- 3C-SiC in F-43m, no. 216, N-on-C substitution neighboring a Si vacancy, 3C polytype, charge 0, spin 3/2, about C3v symmetry, nucleus: Si with 4 C at 1.84 to 1.90 Å, 1.84 Å from the atom with the most spin, mean of 6 alike: PBEsol on HSE06 geometries (remark: a state with opposed spins is lower; not HSE06's ground state) Voronoi spin population of the atom 0.015 electrons
- diamond cubic Si in Fd-3m, interstitial vanadium (V, which isn't a vacancy), charge +1, spin 2, about D2d symmetry, nucleus: Si with 4 Si at 2.35 to 2.36 Å, 6.1 Å from the atom with the most spin, mean of 8 alike: hybrid DFT (HSE06) (remark: the ground state is unsure) Voronoi spin population of the atom 0.006 electrons, local s-channel spin population (PAW-sphere projection) 0.001 electrons, atomic p spin population ρp (PAW sphere) 0.002 electrons
- β-Si3N4 in P63/m, C on N's site next to a vacancy of N, charge -1, spin 1/2, on the N site with 3 Si at a mean 1.73 Å and the N site with 3 Si at a mean 1.74 Å, about Cs symmetry, nucleus: Si with 2 N at 1.77 Å and 1 C at 1.78 Å, 3.0 Å from the atom with the most spin: hybrid DFT (HSE06) Voronoi spin population of the atom 0.128 electrons, local s-channel spin population (PAW-sphere projection) 0.027 electrons, atomic p spin population ρp (PAW sphere) 0.036 electrons, atomic d spin population ρd (PAW sphere) 0.008 electrons
- HfZrO4 in Pc, no. 7, O vacancy neighboring a H interstitial, polar orthorhombic phase, Hf and Zr in alternate (001) planes, charge -2, spin 1/2, on the O site with 1 Hf and 2 Zr at a mean 2.11 Å, about C1 symmetry, nucleus: Zr with 1 H at 1.99 Å and 6 O at 2.12 to 2.48 Å, with the most spin: DD-PBE0 on HSE06 geometries Voronoi spin population of the atom 0.360 electrons
- monoclinic HfO2, Ni-on-Hf substitution, charge +2, spin 1, about C1 symmetry, nucleus: Ni with 6 O at 1.84 to 2.01 Å, part of the defect, 1.94 Å from the atom with the most spin: PBEsol on HSE06 geometries (remark: a lower, rearranged state exists) Voronoi spin population of the atom 0.010 electrons
- zinc-blende SiGe, C-on-Si substitution neighboring a Si vacancy, an ordered alloy, charge -1, spin 1/2, about Cs symmetry, nucleus: Ge with 1 C at 2.09 Å and 2 Si at 2.50 to 2.51 Å, 3.53 Å from the atom with the most spin: r2SCAN on HSE06 geometries (remark: the ground state is unsure; may be spin-contaminated) Voronoi spin population of the atom -0.160 electrons
- monoclinic ZrO2 in P2_1/c, no. 14, Ge-on-Zr substitution, charge +1, spin 1/2, about C1 symmetry, nucleus: O with 4 Zr at 2.15 to 2.29 Å, 2.53 Å from the atom with the most spin: r2SCAN on HSE06 geometries Voronoi spin population of the atom 0.026 electrons
- alpha-quartz SiO2 in P3221, Pt on Si's site, charge +1, spin 1/2, about C2 symmetry, nucleus: Si with 4 O at 1.59 to 1.68 Å, 3.13 Å from the atom with the most spin, mean of 2 alike: hybrid DFT (HSE06) (remark: the ground state is unsure) Voronoi spin population of the atom 0.001 electrons, atomic d spin population ρd (PAW sphere) 0.001 electrons
- zinc-blende InP in F-43m, no. 216, O-on-P substitution, charge 0, spin 1/2, about Td symmetry, nucleus: In with 4 P at 2.56 to 2.58 Å, 6.38 Å from the atom with the most spin, mean of 12 alike: DD-PBE0 on HSE06 geometries Voronoi spin population of the atom 0.008 electrons